First-principles data

When anti-CdI2-type Ti2O is calculated with r2SCAN, the volume per atom is 12.1 Å^3/atom.
We ran r2SCAN on HfFeSi2 in #71 and found that its volume per atom is 14.0 Å^3/atom.
When MnSb2Se5 in #2 is calculated with r2SCAN+rVV10, the volume per atom is 26.3 Å^3/atom.
We ran r2SCAN+U on GaAlTiO5 in #13 (NM calculation) and found that its volume per atom is 9.6 Å^3/atom.